Q: What does PBEsol give for the (0 1 0) In₃Al₂ScN₆ surface (space group C2/m) (4.7 Å slab)?
A: The work function is 4.89 eV.

Q: What does PBE give for the (11-20) NiCoSi₄ surface (space group R-3m) (5.7 Å slab)?
A: The work function is 4.96 eV.